Computed values

Task: estimate the r2SCAN+SOC result for CoPtIr2Ge2Si6 in Pm, No. 6.
Answer: electronic DOS in a window of about ±0.4 eV centered on the Fermi energy 0.269 states/eV per atom

Task: estimate the GGA-PBEsol result for Y2Cu4Bi5 in I4/mmm, No. 139 (on the lattice of Y2Cu4Sb5).
Answer: electronic DOS in a window of about ±0.4 eV centered on the Fermi energy 0.293 states/eV per atom

Task: estimate the r2SCAN meta-GGA result for Nb15In in Pm-3m (+3% shear strain between [001] and [110]).
Answer: electronic DOS in a window of about ±0.4 eV centered on the Fermi energy 1.064 states/eV per atom, strain energy 1.650 meV per atom and shear stress 0.847 GPa

Task: estimate the LDA (VWN) result for Fe2PtNi9 in P4/mmm.
Answer: electronic DOS in a window of about ±0.4 eV centered on the Fermi energy 1.142 states/eV per atom, spin polarization around the Fermi energy -43.72 % and maximum site-projected spin moment 2.768 Bohr magnetons

Q: What does AM05 give for Fe5Al2Si in Fmmm, No. 69?
A: The electronic DOS in a window of about ±0.4 eV centered on the Fermi energy is 0.835 states/eV per atom and the maximum site-projected spin moment is 2.126 Bohr magnetons.

Task: estimate the r2SCAN-L result for Ag2SnGeSi2P6 in P1 (P1 order with 71% unlike pairs).
Answer: electronic DOS in a window of about ±0.4 eV centered on the Fermi energy 0.104 states/eV per atom

Q: What does GGA-PBEsol give for Au7In2Ga2 in C2/m, No. 12 (-0.5% biaxial strain in the (001) plane)?
A: The electronic DOS in a window of about ±0.4 eV centered on the Fermi energy is 0.289 states/eV per atom, the strain energy is 0.304 meV per atom and the average in-plane normal stress (+ tensile, − compressive) is -0.478 GPa.

Task: estimate the r2SCAN meta-GGA result for Cr3NbHf2N6 in P3m1, No. 156 (at 7.5 GPa).
Answer: electronic DOS in a window of about ±0.4 eV centered on the Fermi energy 0.231 states/eV per atom, spin polarization around the Fermi energy -22.80 % and maximum site-projected spin moment 2.469 Bohr magnetons

Task: estimate the r2SCAN meta-GGA result for Mn2Fe2PdPt5Ni6 in Fmm2.
Answer: electronic DOS in a window of about ±0.4 eV centered on the Fermi energy 0.519 states/eV per atom, spin polarization around the Fermi energy -32.29 % and maximum site-projected spin moment 3.965 Bohr magnetons

Task: estimate the optPBE-vdW result for WTiMo2Te8 in Imm2, No. 44 (+2.4% uniaxial strain along [010], other dimensions held).
Answer: electronic DOS in a window of about ±0.4 eV centered on the Fermi energy 0.488 states/eV per atom

Q: What does r2SCAN meta-GGA give for WMoRuCo5 in C2 (-0.8% uniaxial strain along [010])?
A: The electronic DOS in a window of about ±0.4 eV centered on the Fermi energy is 0.836 states/eV per atom, the strain energy is 1.000 meV per atom and the σ (uniaxial, tension positive) is -3.443 GPa.

Q: What does GGA-PBEsol give for SrV2O4 in Cmcm, No. 63?
A: The electronic DOS in a window of about ±0.4 eV centered on the Fermi energy is 0.522 states/eV per atom, the spin polarization around the Fermi energy is 70.52 %, the G_VRH is 89.07 GPa, the isotropic Young's modulus in the Voigt–Reuss–Hill (VRH) scheme is 214.9 GPa, the ν_H is 0.206 and the longitudinal sound speed in the polycrystalline material is 6.598 km/s.

Q: What does HSE06 hybrid DFT give for Ba6Tc2N6O in R-3, No. 148?
A: The electronic DOS in a window of about ±0.4 eV centered on the Fermi energy is 0.435 states/eV per atom.

Q: What does GGA-PBEsol give for Ta4IrCu3Al4 in Amm2, No. 38 (at 10 GPa)?
A: The electronic DOS in a window of about ±0.4 eV centered on the Fermi energy is 0.557 states/eV per atom.

Task: estimate the HSE06 hybrid DFT result for CrMo2Mn6Si3 in C2/m, No. 12.
Answer: electronic DOS in a window of about ±0.4 eV centered on the Fermi energy 0.223 states/eV per atom

Q: What does r2SCAN meta-GGA give for TaNb6Co6 in R-3m (-1.5% biaxial strain in the (10-10) plane)?
A: The electronic DOS in a window of about ±0.4 eV centered on the Fermi energy is 0.963 states/eV per atom, the strain energy is 9.333 meV per atom and the average in-plane normal stress (+ tensile, − compressive) is -7.036 GPa.